## normal Al-O bond near the interface of a-HfO$_{2}$ on a-Al$_{2}$O$_{3}$, 1.3 Å into the amorphous Al2O3 from interface 1, total charge 0, reaction: Al-O + H2 → Al-H + H-O
RPBE results
remark: one path at one site in one model; the bonds that change differ from those named; not checked against measurements
initial-state energy on the reaction path, measured from the bare neutral site and isolated H$_{2}$: 1.29 eV
E$_{TS}$ − E(site⁰) − E(H$_{2}$, gas): 2.49 eV
energy change from the isolated neutral site and gaseous H$_{2}$ to the final state: 2.49 eV

## Si(001)-(2×1) with no spectator adsorbates around the reaction site, reaction I* + H* → HI(g) (recombinative desorption) at the two atoms of one dimer (Ge-I and Ge-H), 2.36 nm² surface cell
transition-state theory on HSE06-D3(BJ)//r²SCAN+rVV10 results
remark: r2SCAN+rVV10 missed its lab check on barriers; the products lie above the transition state
log10 of the rate constant in s⁻¹ at 400 °C: 0.7
log10 of the rate constant in s⁻¹ at 600 °C: 3.7
log10 of the rate constant in s⁻¹ at 800 °C: 5.6
log10 of the rate constant in s⁻¹ at 1000 °C: 6.8

## zinc-blende InAs in F-43m, Sn on As's site
r²SCAN+rVV10 with HSE06 band edges + a polaron self-interaction correction results
remark: spin-orbit coupling matters here, and is left out; may be too deep; a charge may not be stable; this method missed its lab check
(0/-) level relative to the valence band maximum: 0.40 eV
(0/-) level's depth below the conduction band minimum: 0.03 eV
experiment: InAs (F-43m): defect level above the valence band = 10 meV (for Sn, acceptor, As site); InAs (zincblende, F-43m): defect level above the valence band = 0.01 eV (for Sn, shallow acceptor)

## bare RuAl(110), surface Ru atom (bonded to 6 Al and 4 Ru, and to O of the adsorbate; level with the adsorbate-free surface's top heavy atom; one of 4 alike) beside reacted O2 (split into 2 × O (on Al and Ru)), coverage 1.00 per nm²
RPBE ΔSCF on r²SCAN+rVV10 geometries results
remark: its lab check passed, but had no case like this; its calibration, in a metal, may not carry over; other products may be lower
Ru 3d5/2 BE (vs. E$_{F}$, one-point calibration to experiment): 278.61 eV